{"formula": "reaction Ru(tmm)(CO)3* → Ru(CO)3* + tmm* on Ru(0001) precovered with 7.5 H per nm²", "case": "1.59 nm² cell, tmm: trimethylenemethane", "xc": "rev-vdW-DF2", "remark": "this method missed its lab check on clean surfaces' barriers; DFT didn't follow the whole path; the clean surface's value is doubtful", "change in transition-state energy from the clean surface, with both energies relative to the gas [eV]": 0.28}
{"formula": "the reaction CO* → C* + O* on Mo(110) precovered with 8.9 C per nm²", "case": "1.12 nm² cell", "xc": "optB88-vdW//rev-vdW-DF2", "remark": "the same calculation in rev-vdW-DF2 missed its lab check on clean surfaces' barriers; the layer has a lower arrangement that the search missed; the surface itself rearranges; the layer rearranges into a higher form than its reference, and a lower one may exist; may include a further rebuilding of the surface", "change in transition-state energy from the clean surface, with both energies relative to the gas [eV]": -0.42}
{"formula": "reaction Ir(C2H4)2(acac)* → Ir(C2H4)(acac)* + C2H4* on Ir(211) precovered with 4.4 Al per nm²", "case": "1.82 nm² cell, acac: acetylacetonate", "xc": "RPBE//rev-vdW-DF2", "remark": "DFT didn't follow the whole path; the clean surface's value is doubtful; it binds differently on the clean surface", "change in transition-state energy from the clean surface, with both energies relative to the gas [eV]": 0.22}
{"formula": "reaction Al(CH3)3* → Al(CH3)2* + CH3* on Al/Ni-terminated NiAl(110) precovered with 7.5 Cl per nm²", "case": "0.94 nm² surface supercell", "xc": "RPBE//rev-vdW-DF2", "remark": "it binds differently on the clean surface", "change in transition-state energy from the clean surface, with both energies relative to the gas [eV]": 1.38}
{"formula": "the reaction Rh(C2H4)2(Cp)* + O* → Rh(cyclo[CCHCHCHCH])(C2H4)2* + OH* on Rh(111) precovered with 10.2 O per nm²", "case": "1.57 nm² cell", "xc": "RPBE//rev-vdW-DF2", "remark": "it binds differently on the clean surface; the clean surface's cell may differ in width", "change in transition-state energy from the clean surface, with both energies relative to the gas [eV]": 1.21}
{"formula": "reaction Si2H6* → SiH3SiH2* + H* on Si-terminated CoSi2(111) precovered with 5.4 SiCl per nm²", "case": "1.12 nm² surface supercell", "xc": "r2SCAN+rVV10//rev-vdW-DF2", "remark": "the same calculation in rev-vdW-DF2 missed its lab check on clean surfaces' barriers; the clean surface's value is doubtful; it binds differently on the clean surface", "change in transition-state energy from the clean surface, with both energies relative to the gas [eV]": 0.89}
{"formula": "reaction Al(CH3)3* → Al(CH3)2* + CH3* on Al-terminated θ-CuAl2(001) precovered with 2.2 hfac per nm²", "case": "1.83 nm² cell, hfac: hexafluoroacetylacetonate", "xc": "RPBE//rev-vdW-DF2", "remark": "the surface itself rearranges; counts from the reactant's rearranged layer; the search may have missed a lower arrangement of the layer; it binds differently on the clean surface; the clean surface's cell may differ in width", "change in transition-state energy from the clean surface, with both energies relative to the gas [eV]": 1.42}
{"formula": "reaction Ni(iPr-dad)2* → Ni(CH3CH(CH3)NCHCHNC(CH3)CH3)(iPr-dad)* + H* on Ni/Si-terminated NiSi(111) precovered with 13.0 Si per nm²", "case": "1.54 nm² cell, iPr-dad: 1,4-diisopropyl-1,4-diazabutadiene", "xc": "r2SCAN+rVV10//rev-vdW-DF2", "remark": "the same calculation in rev-vdW-DF2 missed its lab check on clean surfaces' barriers; the search may have missed a lower arrangement of the layer; it binds differently on the clean surface; the clean surface's cell may differ in width", "change in transition-state energy from the clean surface, with both energies relative to the gas [eV]": 0.88}